Calculated properties

hybrid DFT (HSE06) predicts that a nearest-neighbor Y<sub>Al</sub>–Zn<sub>Al</sub> pair in AlN (charge +1, spin 1, about C1 symmetry, nucleus: Al with 4 N at 1.85 to 1.88 Å, 1.87 Å from the atom with the most spin) (remark: the isotropic part lacks core polarization) has a principal ²⁷Al hyperfine value (smallest in size) of -11.8 MHz, a principal ²⁷Al hyperfine value (middle in size) of -12.8 MHz and a principal ²⁷Al hyperfine value (largest in size) of -13.3 MHz.